DFT results

trigonal Ti4SiN3 [No. 164] / r2SCAN / V/N 10.9 Å³ per atom
cubic TaO (tantalum monoxide) [No. 221] / PBEsol / volumetric mass density 13.33 g/cm³ / E_compound − E_competing phases -11 meV atom⁻¹ / D(EF) 0.31 per eV per atom